[ωB97X-D3(BJ)] gaseous RuBr(CO)4⁻, singlet, anion of: bromotetracarbonylruthenium: Hirshfeld charge on Ru = 0.13 e, Hirshfeld charge on Br = -0.41 e, least positive Hirshfeld partial charge among the CO ligands = -0.18 e, highest sum of the C and O Hirshfeld charges within one carbonyl ligand = -0.16 e
[ωB97X-D3(BJ)] gaseous RuCl2(CO)4⁺, doublet, cation of: tetracarbonyldichlororuthenium: Hirshfeld charge on Ru = 0.36 e, Hirshfeld charge per Cl atom = 0.01 e, least positive Hirshfeld partial charge among the CO ligands = 0.14 e, highest sum of the C and O Hirshfeld charges within one carbonyl ligand = 0.17 e, unpaired spin population on ruthenium from Hirshfeld analysis = 0.01, Hirshfeld spin population on each Cl atom = 0.50
[ωB97X-D3(BJ)] gaseous RuFCl3⁺, doublet, cation of: trichlorofluororuthenium: Hirshfeld charge on Ru = 0.79 e, Hirshfeld charge on F = -0.11 e, minimum Hirshfeld charge on a single Cl atom = 0.10 e, highest Hirshfeld charge on any Cl atom = 0.12 e, unpaired spin population on ruthenium from Hirshfeld analysis = 0.60, unpaired spin population on fluorine from Hirshfeld analysis = 0.06
[ωB97X-D3(BJ)] gaseous Ru(allyl)2(CO)⁻, doublet, anion of: bis(allyl)(carbonyl)ruthenium: Hirshfeld charge on Ru = 0.28 e, Hirshfeld charge on each allyl ligand = -0.48 e, carbonyl ligand Hirshfeld charge q(CO) = -0.32 e, unpaired spin population on ruthenium from Hirshfeld analysis = 0.70, Hirshfeld spin population on each allyl ligand = 0.10, spin population (Hirshfeld) of coordinated CO = 0.09
[ωB97X-D3(BJ)] gaseous RuCl2(CO)2, name: dicarbonyldichlororuthenium: Hirshfeld charge on Ru = 0.48 e, Hirshfeld charge per Cl atom = -0.28 e, Hirshfeld fragment charge of each CO ligand = 0.04 e
[ωB97X-D3(BJ)] gaseous Ru(OH)2⁻, quartet, anion of: dihydroxoruthenium: Hirshfeld charge on Ru = -0.13 e, Hirshfeld charge per hydroxo ligand = -0.44 e, unpaired spin population on ruthenium from Hirshfeld analysis = 2.73, spin population on each coordinated hydroxide from Hirshfeld analysis = 0.13
[ωB97X-D3(BJ)] gaseous Ru(CO)4(PMe3)⁻, doublet, anion of: tetracarbonyl(trimethylphosphine)ruthenium (remark: the ion is at best metastable): Hirshfeld charge on Ru = 0.09 e, least positive Hirshfeld partial charge among the CO ligands = -0.39 e, highest sum of the C and O Hirshfeld charges within one carbonyl ligand = -0.22 e, Hirshfeld charge on the trimethylphosphine ligand = 0.03 e, unpaired spin population on ruthenium from Hirshfeld analysis = 0.19, minimum stockholder (Hirshfeld) spin population summed over C and O of one carbonyl ligand = 0.03
[ωB97X-D3(BJ)] gaseous RuF2(CO)⁻, doublet, anion of: carbonyldifluororuthenium: Hirshfeld charge on Ru = 0.19 e, Hirshfeld charge per F atom = -0.43 e, carbonyl ligand Hirshfeld charge q(CO) = -0.33 e, unpaired spin population on ruthenium from Hirshfeld analysis = 0.96, Hirshfeld spin population on each F atom = 0.06, spin population (Hirshfeld) of coordinated CO = -0.07
[ωB97X-D3(BJ)] gaseous RuO2H2⁺, doublet, rearranged, cation of: dihydridodioxoruthenium: Hirshfeld charge on Ru = 1.04 e, Hirshfeld charge per O atom = -0.13 e, minimum Hirshfeld charge on a single H atom = 0.11 e, highest Hirshfeld charge on any H atom = 0.12 e, unpaired spin population on ruthenium from Hirshfeld analysis = 0.77, Hirshfeld spin population on each O atom = 0.10
[ωB97X-D3(BJ)] gaseous RuBr⁺, quintet, cation of: ruthenium monobromide: Hirshfeld charge on Ru = 0.91 e, Hirshfeld charge on Br = 0.09 e, unpaired spin population on ruthenium from Hirshfeld analysis = 3.44, unpaired spin population on bromine from Hirshfeld analysis = 0.56
[ωB97X-D3(BJ)] gaseous Ru(OAc)2⁻, doublet, anion of: bis(acetato)ruthenium: Hirshfeld charge on Ru = 0.03 e, Hirshfeld charge on each acetato ligand = -0.51 e, unpaired spin population on ruthenium from Hirshfeld analysis = 0.97, Hirshfeld spin population on each acetato ligand = 0.01
[ωB97X-D3(BJ)] gaseous Ru(allyl)I(CO), name: (allyl)(carbonyl)iodoruthenium: Hirshfeld charge on Ru = 0.34 e, total Hirshfeld charge of the allyl fragment = -0.02 e, Hirshfeld charge on I = -0.25 e, carbonyl ligand Hirshfeld charge q(CO) = -0.07 e
[ωB97X-D3(BJ)] gaseous Ru(O)H⁻, triplet, anion of: hydridooxoruthenium (remark: a ground state's spin is unsure): Hirshfeld charge on Ru = -0.29 e, Hirshfeld charge on O = -0.50 e, Hirshfeld charge on H = -0.21 e, unpaired spin population on ruthenium from Hirshfeld analysis = 1.67, unpaired spin population on oxygen from Hirshfeld analysis = 0.32, unpaired spin population on hydrogen from Hirshfeld analysis = 0.01
[ωB97X-D3(BJ)] gaseous Ru(C4H6)(CO)⁺, doublet, cation of: (butadiene)(carbonyl)ruthenium: Hirshfeld charge on Ru = 0.55 e, Hirshfeld charge on the butadiene ligand = 0.34 e, carbonyl ligand Hirshfeld charge q(CO) = 0.11 e, unpaired spin population on ruthenium from Hirshfeld analysis = 1.00, Hirshfeld spin population on the butadiene ligand = -0.01, spin population (Hirshfeld) of coordinated CO = 0.00
[ωB97X-D3(BJ)] gaseous Ru(C2H4)(CO)4⁺, doublet, cation of: tetracarbonyl(ethylene)ruthenium: Hirshfeld charge on Ru = 0.33 e, net charge on the bound ethylene molecule from Hirshfeld population analysis = 0.21 e, least positive Hirshfeld partial charge among the CO ligands = 0.10 e, highest sum of the C and O Hirshfeld charges within one carbonyl ligand = 0.13 e, unpaired spin population on ruthenium from Hirshfeld analysis = 0.63, Hirshfeld spin population on the ethylene ligand = 0.11
[ωB97X-D3(BJ)] gaseous RuCl3(NH2), name: amidotrichlororuthenium: Hirshfeld charge on Ru = 0.54 e, minimum Hirshfeld charge on a single Cl atom = -0.22 e, highest Hirshfeld charge on any Cl atom = -0.18 e, stockholder (Hirshfeld) charge on the amido ligand = 0.05 e